DFT results

[AM05] Cd2Pb2S3Se (#166) (remark: doubtful: it includes the strain energy of another functional's geometry): formation energy from the elements = -0.47 eV per atom
[r2SCAN] C6Ta3TiV2 (#156): formation energy from the elements = -0.72 eV per atom
[LDA] C4Nb2RuW (#156): formation energy from the elements = -0.04 eV per atom
[r2SCAN] Ba3Cu2Cd2As4 (P-3m1): formation energy from the elements = -0.86 eV per atom
[r²SCAN+rVV10] Nb3Se2 (I4/mmm): formation energy from the elements = -0.72 eV per atom
[PET-OMat-S+D3(BJ) (machine-learned potential)] KNaS (#129): formation energy from the elements = -1.16 eV per atom
[LDA] Al5GaSn (#123): formation energy from the elements = 0.15 eV per atom
[HSE06] MoPd3Se5 (#146) (remark: doubtful: it includes the strain energy of another functional's geometry): formation energy from the elements = -0.10 eV per atom
[optPBE-vdW] Ga2SiO5 (Cmcm) (remark: doubtful: it includes the strain energy of another functional's geometry): formation energy from the elements = -2.22 eV per atom
[optB88-vdW] ZrPd6In (P4/mmm) (remark: doubtful: it includes the strain energy of another functional's geometry): formation energy from the elements = -0.67 eV per atom
[LDA] BaHfS4Sr (#11) (remark: doubtful: it includes the strain energy of another functional's geometry): formation energy from the elements = -1.94 eV per atom
[MACE-MPA-0 (machine-learned potential)] HfPd2V2 (#63): formation energy from the elements = -0.30 eV per atom